cubic ZnS(110)/NaCl(100) junction / r2SCAN+rVV10 / work of separation 0.211 J/m² / shortest distance across 2.54 Å / interface dipole 0.862 eV
P63mc ZnO(10-10) on R-3m Ca2Pt3O8(0001) / r2SCAN+rVV10 / work of separation 1.45 J/m² / shortest distance across 2.21 Å / interface dipole 2.90 eV
Fm-3m Pt(111) on I41/amd GdVO4(100) / r2SCAN+rVV10 (remark: this method failed a lab check: work of separation) / work of separation 0.911 J/m²
Ti5Te4(100)/Ca2SiO4(010) junction / r2SCAN+rVV10 (remark: this method failed a lab check: work of separation) / work of separation 0.665 J/m²
SrAg5(0001)/TiSi(110) junction / r2SCAN+rVV10 / work of separation 1.82 J/m² / shortest distance across 2.44 Å / contact potential 0.00776 eV
PbZrO3(011)/BaGeO3(001) junction / r2SCAN+rVV10 / work of separation 1.07 J/m² / shortest distance across 2.01 Å / interface dipole 0.912 eV
ScAuSn(110)/CuGaSe2(110) junction / r2SCAN+rVV10 / work of separation 1.29 J/m² / shortest distance across 2.53 Å / interface dipole -0.467 eV
P3121 Se(10-10) on R3m MoS2(0001) / r2SCAN+rVV10 / work of separation 0.269 J/m² / shortest distance across 3.21 Å / interface dipole -0.144 eV
Ta2Ni(110)/hexagonal CdS(0001)A junction / r2SCAN+rVV10 (remark: this method failed a lab check: work of separation) / work of separation 2.73 J/m²
TiSi(110)/Nb5Ge3(110) junction / r2SCAN+rVV10 / work of separation 4.03 J/m² / shortest distance across 2.50 Å / contact potential 0.202 eV
Ag(100)/LaYO3(100) junction / r2SCAN+rVV10 (remark: this method failed a lab check: work of separation) / work of separation 1.01 J/m²
Mo(100)/BaSnF6(10-10) junction / r2SCAN+rVV10 (remark: this method failed a lab check: work of separation) / work of separation 1.63 J/m²